Computed values

niobium metal (Im3̄m), in tension along [110], other stresses relaxed; PBEsol (remark: the same calculation in r2SCAN missed its lab check; in r2SCAN an instability sets in before the peak); ideal strength in tension (first peak of the true stress vs. strain curve): 30.1 GPa
the gas-phase dissociation Al(EtCp) → Al + EtCp; ωB97M-V//ωB97X-D3(BJ) (remark: not checked against measurements); BDE at 0 K: 4.02 eV
the aqueous cleavage of the Si-O bond of Si(OH)F2-OSiH3 (a cluster model of SiO2) by water (helped by H3PO4), 3 further explicit waters, etchant at 1 mol/L, associative path; r²SCAN-D4/SMD//B3LYP-D4 (remark: this method missed its lab check); relative Gibbs energy of TS4 (Si-O bond breaking, 25 °C, separated reactants set to zero): 50.2 kJ/mol; G_rel of the product complex (25 °C, reference: infinitely separated reactants): 26.0 kJ/mol
the second transition state in the aqueous cleavage of the Si-N bond of Si(OH)3-N(SiH3)2 (a cluster model of silicon nitride) by HF, 3 further explicit waters, etchant at 1 mol/L, associative path; at this point: H transfer; B3LYP-D4/C-PCM; Si–N distance to the leaving group: 1.838 Å; imaginary frequency magnitude: 1053 cm-1
Cl⁻ production by DEA to gas-phase IrCl₂Br₂ with IrClBr₂ as the neutral fragment; r²SCAN-D4//ωB97X-D3(BJ) (remark: not checked against measurements; a ground state's spin is unsure); 0 K thermochemical limit for the reaction: -1.14 eV
isolated system of one neutral sodium atom and one neutral gold atom, lowest electronic state found, relative to the separate atoms; scalar-relativistic ωB97M-V (remark: not checked against measurements); E_int at R = 2 Å: -0.597 eV; E_int at R = 2.2 Å: -1.701 eV
niobium monosulfide (P6̄m2), averaged over orientations, single crystal with fully diffuse surfaces; PBEsol + a Boltzmann size-effect model (remark: not checked against measurements; its bulk resistivity comes from a calculation that missed its lab check); resistivity of a 5 nm wide square wire at 295 K: 33.2 μΩ-cm; resistivity of a 10 nm wide square wire at 295 K: 24.7 μΩ-cm; resistivity of a 20 nm wide square wire at 295 K: 20.6 μΩ-cm; resistivity of a 50 nm wide square wire at 295 K: 18.3 μΩ-cm
β-Si3N4(0001) with 6.0 NH2 and 6.0 NH per nm², reaction N-H* + SiH2(NEt2)2 → N-SiH(NEt2)2* + H2 (first ligand exchange), 1.50 nm² cell; r²SCAN+rVV10; newly formed Si–N bond distance in the final state: 1.71 Å